the gas-phase ion-pair formation e⁻ + Mg(OH)(OEt) → Mg(OH)⁻ + OEt⁺ (rearranged) + e⁻ | PBE0-D3(BJ)//ωB97X-D3(BJ) (remark: not checked against measurements) | reaction threshold energy from thermochemistry at 0 K 9.04 eV